clean (0001) surface of ruthenium, O atom (bonded to C, and to Ru of the surface) of intact adsorbed HCOOH, areal coverage of 0.99 per square nanometer | PBEsol ΔSCF on r²SCAN+rVV10 geometries (remark: at best metastable, as a reacted form is lower) | binding energy of the O 1s photoemission line (zero at the Fermi level, calibrated using one measured line) 532.34 eV
NiAl [Pm-3m], Na substitutional on Al | RPBE on r²SCAN geometries (remark: not checked against measurements) | heat of solution of sodium (references: bulk Na and bulk Al) 2.90 eV
bixbyite In2O3 [Ia-3], Cu on In's site, charge +1, spin 3/2, on the In site with 6 O at a mean 2.18 Å, about C1 symmetry, nucleus: In with 5 O at 2.09 to 2.18 Å, 3.49 Å from the atom with the most spin | r²SCAN on HSE06 geometries (remark: the ground state is unsure) | quadrupolar coupling constant CQ of ¹¹⁵In -136 MHz | spin density integrated over the atom's Voronoi cell -0.006 electrons
non-crystalline InGaZnO4, O atom (bonded to 2 In and 2 Ga; 3.54 Å from the defect) at interstitial H (charge -1; as a hydroxyl; nearest metals Ga at 2.5 Å, Ga at 2.7 Å, In at 2.7 Å, Zn at 2.7 Å and Ga at 2.8 Å) | DFT (r2SCAN) (remark: such values missed their lab check; a learned potential made the glass; it may ionize in a larger cell; metals trap two of the electrons, and in HSE06 such forms are almost never as stable as charge +1; includes a lasting rearrangement of the glass) | NQCC C_Q for ¹⁷O 2.78 MHz | electric field gradient asymmetry parameter 0.53
Hf(N(CH3)2)N adsorbed on Hf/N-terminated HfN(100) | rev-vdW-DF2 (remark: the program warned about an electronic state) | q_ads (Bader) -0.64 e | ΔΦ (after minus before adsorption) at one adsorbate per 1.03 nm² 0.27 eV | harmonic ν_max of the adsorbate 3026 cm^-1
gas-phase reaction SnMe3(NHiPr) → SnMe3(NH2) + propene | ωB97M(2)//PBE0-D3(BJ) (remark: not checked against measurements) | ΔH_rxn at 298 K 67.7 kJ mol⁻¹
diffusion of the Ni self-interstitial along the coincidence interface of Si-terminated NiSi2(111) with Si-terminated 3C-SiC(111), matched at 9:13 surface cells, rotated by 13.9°, SiC strained by 2.9% and 2.9% | DFT (PBEsol) (remark: the same calculation in r2SCAN missed its lab check; an idealized interface; the defect's lowest form includes an antisite, and might come apart; a path might leave an antisite behind) | excess migration barrier over bulk for the easiest direction 0.54 eV | migration barrier in the easiest direction minus the bulk's, plus the segregation energy -0.95 eV
the reaction SiHBr* → SiH* + Br* on Mo(321) | harmonic transition-state theory on optB88-vdW//rev-vdW-DF2 (remark: the same calculation in rev-vdW-DF2 missed its lab check on barriers; no saddle, as the path falls straight to the products) | log10(k1/s⁻¹), forward step, T = 200 °C 11.4 | log10(k1/s⁻¹), forward step, T = 300 °C 11.5 | log10(k1/s⁻¹), forward step, T = 400 °C 11.6 | common logarithm of the rate constant of the back reaction in s⁻¹ per site, at 300 °C and unit coverages 0.9
cubic BAs [F-43m], interstitial Ni, defect conc. 1E20/cm³, charge 0 | HSE06 (partly with r²SCAN force constants) + T-matrix and Boltzmann transport (remark: the same calculation in r2SCAN missed its lab check) | average phonon-defect scattering rate at 1.5 THz due to force-constant changes only 0.31 ns⁻¹ | average phonon-defect scattering rate at 2 THz due to force-constant changes only 1.1 ns⁻¹ | average phonon-defect scattering rate at 3 THz due to force-constant changes only 9.9 ns⁻¹ | average phonon-defect scattering rate at 4 THz due to force-constant changes only 69 ns⁻¹ | average phonon-defect scattering rate at 6 THz due to force-constant changes only 38 ns⁻¹ | average phonon-defect scattering rate at 8 THz due to force-constant changes only 59 ns⁻¹
gas-phase formation of NbBr4Cl and HBr from NbBr5 and HCl by protonolysis | transition-state theory with Eckart tunneling on ωB97M-V//ωB97X-D3(BJ) (remark: this method missed its lab check on rates) | log₁₀ reaction probability per collision (100 °C, high-pressure limit) -7.4 | log₁₀ reaction probability per collision (200 °C, high-pressure limit) -6.7 | log₁₀ reaction probability per collision (300 °C, high-pressure limit) -6.2 | log₁₀ reaction probability per collision (400 °C, high-pressure limit) -5.8
ordered Hf0.5Zr0.5O2 [Pc], Cu substitutional on Hf, polar orthorhombic phase, Hf and Zr in alternate (001) planes, charge +2, spin 3/2, about C1 symmetry, nucleus: Cu with 4 O at 1.80 to 1.87 Å, part of the defect, 2.78 Å from the atom with the most spin | hybrid DFT (HSE06) (remark: a lower, rearranged state exists) | spin density integrated over the atom's Voronoi cell 0.000 electrons | net s-electron spin within the atom's projector augmented-wave sphere -0.001 electrons | Np↑ − Np↓ in the atom's PAW sphere -0.001 electrons | d-orbital spin population in the atom's PAW sphere 0.002 electrons
AlN (wurtzite), Mg content 16.7% and Ta content 8.33% of cation sites, film orientation (0001), -1% biaxial strain, single quasi-random Al36Mg8Ta4N48 supercell, mono-domain | r²SCAN+rVV10 (remark: not checked against measurements) | piezoelectric coefficient e33 1.57 C/m2 | piezoelectric coefficient e31 -0.62 C/m2 | piezoelectric coefficient e15 -0.35 C/m2 | e31,eff of a substrate-clamped thin film -1.20 C/m2
the gas-phase reaction Ir(MeCp)(cod) + NH3 → Ir(NH2)(cod) + MeCpH, cod: 1,5-cyclooctadiene | r²SCAN-D4//ωB97M-V (remark: not checked against measurements; the saddle lies below the separated products; the barrier from the reactants' complex may be much higher) | one-step activation enthalpy at 298 K relative to the separated reactants 102.7 kJ mol⁻¹
H3PO4-assisted hydrolysis of the Si–O bond in the SiO2 cluster model SiF3-OSiH3 in aqueous solution, extra explicit waters: 3, etchant: 1 M, mechanism: associative | DLPNO-CCSD(T)/CBS//B3LYP-D4 plus ωB97M-V/SMD solvation (remark: this method missed its lab check) | G(product complex) − G(separated reactants) at 25 °C 46.2 kJ mol⁻¹
gas-phase ion-pair formation e⁻ + Sb(vinyl)Cl2 → Sb(vinyl)Cl⁺ + Cl⁻ + e⁻ | PBE0-D3(BJ)//ωB97X-D3(BJ) (remark: not checked against measurements) | minimum energy thermochemically required for the reaction at 0 K 7.59 eV
the gas-phase insertion WF6 + SiF2 → W(SiF3)F5 | ωB97M-V//ωB97X-D3(BJ) (remark: this method missed its lab check on transition metals' reaction enthalpies) | ΔrH(298 K) -93.8 kJ mol⁻¹ | Gibbs free energy of reaction at 100 °C and 1 bar -41.3 kJ mol⁻¹ | Gibbs free energy of reaction at 200 °C and 1 bar -25.9 kJ mol⁻¹ | Gibbs free energy of reaction at 300 °C and 1 bar -10.6 kJ mol⁻¹ | Gibbs free energy of reaction at 400 °C and 1 bar 4.7 kJ mol⁻¹
fluorite CoSi2(110) with 8.3 O atoms per nm², deposited at random and annealed, averaged over 2 configurations, surface cell area 120 Å² | LAK + Boltzmann transport (remark: the same calculation in r2SCAN missed its lab check on pure metals; the bare face reconstructs in this cell) | degree of diffuse electron scattering, 1 - p (0 when purely specular) 0.826 | excess resistivity × film thickness per surface, thick-film limit, mean over current directions 14.52 μΩ cm nm | excess resistivity × film thickness per surface, thick-film limit, for current flow along [1-10] 16.05 μΩ cm nm | excess resistivity × film thickness per surface, thick-film limit, for current flow along [001] 12.98 μΩ cm nm
gas-phase dissociation HfBr(NMe2) → HfBr + NMe2 | CCSD(T)//ωB97X-D3(BJ) (remark: not checked against measurements; the spin-orbit correction may lower a closed shell slightly too much) | bond dissociation energy at 0 K 4.21 eV
hydroxylated monoclinic HfO2(-111) surface (2.3 terminal OH/nm², 2.3 bridging OH/nm²), N atom (in C8H21HfN2O; bonded to 2 C and Hf, and to Hf of the surface) of the adsorbed product of the step O-Hf(NEt2)3* + H2O → O-Hf(NEt2)2(OH)* + HNEt2 (earlier: Hf(NEt2)4 binds at O-H and loses NEt2 as HNEt2), areal coverage of 0.76 per square nanometer | r²SCAN on r²SCAN+rVV10 geometries (remark: the product may have lower forms) | N Bader charge (ground state) -1.30 e | net Bader charge of the core-ionized nitrogen atom, core-hole charge included -1.21 e | Bader electrons gained by the adsorbate upon core-hole creation (overestimates the charge transfer) 0.21
intermediate in the aqueous oxidation of the Si-Si bond of Si(SiH3)2(OH)-SiH3 (a cluster model of silicon) by H2O2, 6 further explicit waters, etchant at 1 mol/L, multistep oxidation; at this point: adduct | ωB97M-V/SMD//B3LYP-D4 | Si-Si Wiberg bond order (bond to the leaving group) 0.94 | charge of the central Si in Knizia's intrinsic atomic orbital scheme 0.58 e | IAO charge on the leaving Si 0.34 e
H⁻ formation from gaseous SnH3Br by electron-induced ion-pair dissociation, leaving SnH2Br⁺ | PBE0-D3(BJ)//ωB97X-D3(BJ) (remark: not checked against measurements) | minimum energy thermochemically required for the reaction at 0 K 10.15 eV
the fcc Ir(111) / CsCl-type RuAl(110) junction, listed from the bottom up, matched at 15:8 surface cells, strained by up to 1.7%, close-packed rows parallel | DFT (r2SCAN) (remark: an idealized interface) | interlayer separation at the Ir/RuAl interface, Ir underneath 2.22 Å | shortest Ir-Al distance between the lower Ir and the upper RuAl 2.59 Å | shortest Ir-Ru distance between the lower Ir and the upper RuAl 2.57 Å
a single Ru adatom on fcc Co(100) | transition-state theory on r²SCAN+rVV10 with RPBE's prefactor (remark: this method missed its lab check on barriers; the prefactor is assumed, and may be tenfold off) | kex per path, adatom ↔ surface atom (T = 25 °C) 4.1e-17 s⁻¹ | kex per path, adatom ↔ surface atom (T = 100 °C) 2.5e-11 s⁻¹ | kex per path, adatom ↔ surface atom (T = 250 °C) 0.00010 s⁻¹ | kex per path, adatom ↔ surface atom (T = 400 °C) 0.46 s⁻¹
Ni3Pb2S2 [R-3m], r2SCAN-relaxed structure | r²SCAN with spin–orbit coupling | Sharvin conductance per unit area through the (0001) plane 0.199 ×10¹⁵ S/m² | Sharvin conductance per unit area through the (10-10) plane 0.240 ×10¹⁵ S/m² | Sharvin conductance per unit area through the (11-20) plane 0.237 ×10¹⁵ S/m² | Sharvin conductance per unit area through the (10-11) plane 0.235 ×10¹⁵ S/m²